Sc3Rh2Al in P4/mmm / PET-OMAD-S (machine-learned potential) (remark: without LO-TO splitting) / ω$_{max}$(Γ) 303 cm^-1
orthorhombic ordered In$_{0.5}$Ga$_{0.5}$Se in Pmma / rVV10 (remark: without LO-TO splitting) / ω$_{max}$(Γ) 265 cm^-1